Q: What does r2SCAN give for an O atom (bonded to 2 Ga and 1 Zn; 3.13 Å from the defect) at an O vacancy (charge +2; the missing O was bonded to 2 In and 1 Ga; nearest metals Ga at 1.7 Å, In at 2.5 Å, In at 2.7 Å, Zn at 3.1 Å and In at 3.4 Å) in InGaZnO₄ (amorphous, low density, 4.75 g/cm³) (remark: not checked against measurements; a learned potential made the glass; without the cell's charged background, about 0.2 eV higher per unit of positive charge; with the core hole its sign may differ)?
A: The initial-state O 1s core-level shift (CLS) from the mean O binding energy in the defect-free film is 0.41 eV and the initial-state oxygen 1s core-electron binding energy minus that of the same atom without the defect is 0.27 eV.